First-principles data

1. WGdO4Br in P-1: r2SCAN paramagnetic Curie–Weiss temperature -1.1 K